r2SCAN predicts that Ag interstitial in hydrogenated amorphous silicon carbonitride (a-SiCN:H, 21 at.% H) (charge 0, mean over cells) (remark: the glass is a bond-switching model; charge or spin leaves the guest in some cells) has a q_Bader(Ag) at the migration saddle of 0.48 e, a M_tot at the migration TS of 1 Bohr magnetons, a nearest-neighbour distance of Ag at the migration saddle point of 1.89 Å and a strain energy of the glass at the transition state of migration of 1.48 eV.

r2SCAN gives Ag diffusion by exchange with a vacancy in IrSi (space group Pnma, no. 62) (on Si's site, paired with a vacancy of Si, axes b < a < c) a Bader charge on Ag in the most stable configuration of 0.08 e, a magnetic moment of the silver atom in the minimum-energy configuration of 0 Bohr magnetons, a relaxation volume in the lowest-energy state of 2.6 Å^3, a shortest Ag–Si interatomic distance in the most stable configuration of 2.62 Å and a shortest Ag–Ir interatomic distance in the most stable configuration of 2.63 Å.

r2SCAN gives Ag diffusion by exchange with a vacancy in HfB2 (space group P6/mmm, no. 191) (on Hf's site, paired with a vacancy of Hf) a Bader charge on Ag at the saddle point of 0.02 e, a transition-state silver magnetic moment of 0 Bohr magnetons, a relaxation volume at the saddle point of 5.5 Å^3, a nearest silver-boron distance at the transition state of 2.30 Å and a nearest silver-hafnium distance at the transition state of 2.67 Å.

r2SCAN gives borosilicate glass (4 B : 15 Si) with a single Ag interstitial (charge 0, mean over cells' lowest sites) (remark: the glass is a bond-switching model) a net Bader charge of Ag of 0.09 e and a net spin moment of 1 Bohr magnetons.